Simulation summary

Crystal  Functional  Remark  ΔH_rxn at 298 K [kJ/mol]  ΔG (298 K, 1 bar) [kJ/mol]  ΔG (500 K, 1 bar) [kJ/mol]  ΔG (700 K, 1 bar) [kJ/mol]
the gas-phase reaction Zr(NEt2)(OMe)3 → ZrH(OMe)3 + EtN=CHMe  ωB97M-V//PBE0-D3(BJ)  not checked against measurements  166.0  113  74  34